HSE06 hybrid DFT predicts that the (001) NiZrGe surface (space group Pnma) (10.9 Å film) has a vacuum work function of 3.35 eV.